Simulation summary

AgAuBr$_{2}$Cl$_{2}$ [No. 2] was studied in r2SCAN+D3(BJ)-ATM+SOC, where its volume equals 26.4 Å³ per atom.